pristine TiN(100), diethylzinc adsorbed on a full inhibitor layer of aniline (bound by aniline → C6H6N* + ½ H2; 4.5 per nm²), 1.78 nm² slab cell, gas phase at 10 Pa
functional: transition-state theory on r2SCAN+rVV10
remark: not checked against measurements; with estimated vibrations
log10 of the equilibrium site occupancy (fraction of sites) by the intact molecule at 250 °C, neglecting reactions: -8.9

clean (110) surface of tungsten, MoF6 adsorbed on a full inhibitor layer of (dimethylamino)trimethylsilane (bound by SiMe3(NMe2) → SiC5H14N* + ½ H2; 2.0 per nm²), less one molecule per cell,, 1.48 nm² slab cell, gas phase at 10 Pa
functional: transition-state theory on r2SCAN+rVV10
remark: not checked against measurements; with estimated vibrations
log10 of the equilibrium site occupancy (fraction of sites) by the intact molecule at 400 °C, neglecting reactions: 0.0